Cu4TeS in C2221 by r2SCAN+rVV10 => formation energy -0.04 eV/atom
Zn2NHF2 in Cc, No. 9 by DFT-r2SCAN => formation energy -1.38 eV/atom
MnFe2Si3 in Cmmm, No. 65 by DFT-r2SCAN => formation energy -0.24 eV/atom
Ca2P2O7·H2O in P21/c, No. 14 by DFT-r2SCAN => formation energy -2.57 eV/atom [expt.: CaHPO4 (P-1): formation enthalpy = -1814.4 kJ/mol, or -2.6864 eV/atom (single crystal, 298 K)]
Cs2ZnTe2 in Ibam by r2SCAN+rVV10 => formation energy -1.08 eV/atom
Na2PtCuSn2 in Cccm, No. 66 by DFT-r2SCAN => formation energy -0.33 eV/atom
ScAl in Pbam by DFT-r2SCAN => formation energy -0.47 eV/atom
Ba2Nb2O5N in Pm, No. 6 by DFT-r2SCAN => formation energy -2.85 eV/atom
AcPaC2 in R-3m, No. 166 by r2SCAN+rVV10 => formation energy -0.22 eV/atom
Ti5C3N in R3m, No. 160 by DFT-r2SCAN => formation energy -1.11 eV/atom
Ni4Ir2Pt4Cu18Ga4C in P2/m, No. 10, no spin by r2SCAN+rVV10 => formation energy -0.09 eV/atom
Bi2Se in P-3m1, No. 164 by DFT-PBEsol => formation energy -0.20 eV/atom